Simulation summary

- beta-Si3N4, (C_Si–Ge_Si) defect complex: PBE0 E_bind (C_Si⁺¹ + Ge_Si⁰ ⇌ (C_Si-Ge_Si)⁺¹, > 0 is attractive) 0.27 eV, E_bind (C_Si⁰ + Ge_Si⁰ ⇌ (C_Si-Ge_Si)⁰, > 0 is attractive) 0.15 eV, E_bind (C_Si⁻¹ + Ge_Si⁰ ⇌ (C_Si-Ge_Si)⁻¹, > 0 is attractive) 0.34 eV, E_bind (C_Si⁻² + Ge_Si⁰ ⇌ (C_Si-Ge_Si)⁻², > 0 is attractive) 0.36 eV
- Ag4CdGe2S7 in Cc, monoclinic, neutral V_Ge defect, site 4a at 0.14 0.18 0.71, Ge-rich: DFT (r2SCAN) E_form 2.65 eV